Simulation summary

TaTi<sub>3</sub>O<sub>8</sub> (R-3) by PBEsol → lowest optical phonon at the zone centre (negative if imaginary) -167.0 cm⁻¹
Ga<sub>5</sub>Te<sub>6</sub> (C2/m) by MACE-MPA-0 (machine-learned potential) → lowest optical phonon at the zone centre (negative if imaginary) 18.86 cm⁻¹
NiCo<sub>2</sub>Ga<sub>3</sub> (P4/mmm) by SevenNet-0 (machine-learned potential) (remark: doubtful: it relaxed to a cell whose proportions differ from the given one's by over 8%) → lowest optical phonon at the zone centre (negative if imaginary) 102.0 cm⁻¹
BaSbAs (P2<sub>1</sub>/m) by MACE-MPA-0 (machine-learned potential) → lowest optical phonon at the zone centre (negative if imaginary) 47.71 cm⁻¹